First-principles data

At the DFT (r2SCAN) level, tetragonal MgCaTe₂ in P4/mmm shows a formation energy of -1.41 eV atom⁻¹.

At the GAM level, MgCuAl in Cmcm (remark: doubtful: it relaxed to a cell whose proportions differ from the given one's by over 8%) shows a formation energy of 0.05 eV atom⁻¹.

According to SevenNet-l3i5 (machine-learned potential), triclinic Ag₂TaPO₆ in P-1 has a formation energy of -1.81 eV atom⁻¹.

According to MACE-MPA-0 (machine-learned potential), tetragonal Nb₄Co₃Ir in I4/mmm has a formation energy of -0.17 eV atom⁻¹.

At the SCAN+rVV10 level, LuScIn2N4 in R-3m shows a formation energy of -1.07 eV atom⁻¹.

Measurements on CoPt (P4/mmm) find a formation enthalpy of -26.8 kJ/mol, or -0.139 eV/atom (ordered). According to DFT (LDA), orthorhombic CoPt in Pmma (remark: not the ground state; doubtful: it includes the strain energy of another functional's geometry) has a formation energy of 0.04 eV atom⁻¹.

According to PET-OMAD-S+D3(BJ) (machine-learned potential), MgGaAlSe3Te in P1 has a formation energy of -0.71 eV atom⁻¹.

At the DFT (PBEsol) level, orthorhombic W₂NbSi₆ in Fmmm shows a formation energy of -0.49 eV atom⁻¹.